CCSD(T)//ωB97X-D3(BJ) run on dissociative ionization of gaseous ZrFCl2 into ZrCl2 + F⁺ + 2 e⁻ by electron impact (remark: not checked against measurements) finished: thermodynamic energy threshold E_thr at 0 K = 24.20 eV
ωB97M-V//ωB97X-D3(BJ) run on gas-phase abstraction Ru(C6H6)(chd) + CH3 → Ru(cyclo[CH2CHCHCHCHCH])(C6H6) + CH4, chd: 1,3-cyclohexadiene (remark: this method missed its lab check on activation energies) finished: ΔH‡ (298 K, doublet path, vs. separated reactants) = 33.1 kJ/mol